Calculated properties

orthorhombic Ba$_3$Br$_5$Cl (space group Amm2) was studied in optB88-vdW, where its cell volume per atom equals 34.1 A^3/atom.